Calculated properties

r²SCAN+rVV10 run on Fr2AgCl7 in I4/mmm finished: m_h* (ab plane) = 1.9 mₑ, hole eff. mass (c direction) = 3.2 mₑ
DFT (r2SCAN) run on Ca3Hf2ZrN6 in C2/m finished: hole effective mass along the b axis = 0.41 mₑ, hole effective mass along a = 0.42 mₑ, effective mass of holes along c* = 0.96 mₑ
DFT (r2SCAN) run on MgZn2P2 in P-3m1 finished: m_h* (ab plane) = 0.77 mₑ, hole eff. mass (c direction) = 0.89 mₑ
DFT (r2SCAN) run on CsKLiH3 in P21/m finished: hole mass along an axis tilted 17° from [10−1] = 2.9 mₑ, hole effective mass along the b axis = 3.2 mₑ, hole mass along an axis tilted 19° from [101] = 14 mₑ
DFT (r2SCAN) run on Na2PdO3 in C2/m finished: hole effective mass along a = 1.8 mₑ, hole effective mass along the b axis = 1.8 mₑ, effective mass of holes along c* = 7.4 mₑ
r²SCAN+rVV10 run on RbNdTe4 in P4/nbm finished: m_h* (ab plane) = 0.27 mₑ, hole eff. mass (c direction) = 28 mₑ
r²SCAN+rVV10 run on Ba8Sb5Cl in I-4 finished: m_h* (ab plane) = 0.71 mₑ, hole eff. mass (c direction) = 0.93 mₑ
r²SCAN+rVV10 run on CsLiSe in P4/nmm finished: m_h* (ab plane) = 1.0 mₑ, hole eff. mass (c direction) = 5.1 mₑ
r²SCAN+U+rVV10 run on RbFeRuCl6 in C2 finished: hole effective mass along the b axis = 5.9 mₑ, hole mass along an axis tilted 2° from [10−1] = 12 mₑ, hole mass along an axis tilted 7° from [101] = 22 mₑ
r²SCAN+rVV10 run on C6H7O3F in P1 finished: m* of holes at 17° from the c-axis = 6.5 mₑ, hole effective mass at 16° from the normal to the ac plane = 10 mₑ, effective hole mass along a direction 14° from the a axis = 25 mₑ
DFT (r2SCAN) run on Rb3AuGe4 in Pmmn finished: hole eff. mass (c direction) = 0.21 mₑ, hole effective mass along a = 3.5 mₑ, hole effective mass along the b axis = 48 mₑ
r²SCAN+rVV10 run on Cs2LiPaSe4 in P2/m finished: m* of holes at 17° from the c-axis = 0.91 mₑ, effective mass of holes at 17° to the bc-plane normal = 1.5 mₑ, hole effective mass along the b axis = 2.5 mₑ
r²SCAN+rVV10 run on C5H5NOS in Pna2_1 finished: hole eff. mass (c direction) = 4.8 mₑ, hole effective mass along a = 8.5 mₑ, hole effective mass along the b axis = 12 mₑ
DFT (r2SCAN) run on K3TlY2O6 in C2/m finished: effective hole mass along a direction 16° from the a axis = 3.1 mₑ, hole effective mass along the b axis = 4.6 mₑ, hole eff. mass (16° from ab-plane normal) = 16 mₑ
DFT (r2SCAN) run on TlCuMnS2 in I-4m2 finished: m_h* (ab plane) = 1.1 mₑ, hole eff. mass (c direction) = 12 mₑ
DFT (r2SCAN) run on Ba3ThZr2O9 in P-3m1 finished: m_h* (ab plane) = 1.5 mₑ, hole eff. mass (c direction) = 1.1 mₑ
r²SCAN+rVV10 run on Cs2RbBi in P6_3/mmc finished: m_h* (ab plane) = 1.5 mₑ, hole eff. mass (c direction) = 1.9 mₑ
r²SCAN+rVV10 run on La7TcBr12 in R-3 finished: hole eff. mass (c direction) = 0.21 mₑ
r²SCAN+U run on SrFePoO6 in C2 finished: effective hole mass along a direction 5° from the a axis = 3.4 mₑ, hole effective mass along the b axis = 13 mₑ, hole eff. mass (5° from ab-plane normal) = 20 mₑ
DFT (r2SCAN) run on BaAg2GeS4 in I222 finished: hole effective mass along a = 0.41 mₑ, hole effective mass along the b axis = 0.44 mₑ, hole eff. mass (c direction) = 0.73 mₑ
r²SCAN+U run on NiGaAtO6 in P-31c finished: m_h* (ab plane) = 7.7 mₑ, hole eff. mass (c direction) = 1.6 mₑ
r²SCAN+rVV10 run on C18H15AgN4O4 in P-1 finished: hole mass along an axis tilted 4° from [110] = 5.1 mₑ, hole mass along an axis tilted 18° from [1−11] = 17 mₑ
r²SCAN+rVV10 run on C12H12ErNaO12 in C222_1 finished: hole eff. mass (c direction) = 1.0 mₑ
r²SCAN+rVV10 run on Rb2NaInBr6 in I4/m finished: m_h* (ab plane) = 3.9 mₑ, hole eff. mass (c direction) = 1.4 mₑ
DFT (r2SCAN) run on NaLi5Cl6 in C2/m finished: [101] hole mass = 1.9 mₑ, [10−1] hole mass = 2.1 mₑ, hole effective mass along the b axis = 2.3 mₑ
r²SCAN+rVV10 run on BaCaMgSbP in Cmc2_1 finished: hole effective mass along a = 0.36 mₑ, hole eff. mass (c direction) = 1.4 mₑ, hole effective mass along the b axis = 1.4 mₑ
r²SCAN+rVV10 run on C12H10Br2Se2 in P2_1 finished: hole effective mass along the b axis = 1.5 mₑ, hole effective mass along a = 1.6 mₑ
r²SCAN+rVV10 run on CuTc2O8 in P-1 finished: hole mass along an axis tilted 19° from [01−1] = 5.8 mₑ, hole mass along an axis tilted 24° from [111] = 40 mₑ
r²SCAN+rVV10 run on CsBePuSe3 in P2_1/m finished: hole effective mass along the b axis = 1.4 mₑ, [101] hole mass = 16 mₑ
DFT (r2SCAN) run on Na3CuTi2S6 in C2/m finished: hole effective mass along a = 0.71 mₑ, hole effective mass along the b axis = 0.77 mₑ, effective mass of holes along c* = 6.5 mₑ
r²SCAN+rVV10 run on Na2H4TeO6 (disodium tetrahydrogen orthotellurate) in C2/c finished: hole mass along an axis tilted 3° from [10−1] = 17 mₑ, hole effective mass along the b axis = 37 mₑ
DFT (r2SCAN) run on Ba2Cu3O6 in P2/m finished: hole mass along an axis tilted 10° from [101] = 1.8 mₑ, hole mass along an axis tilted 16° from [10−1] = 6.5 mₑ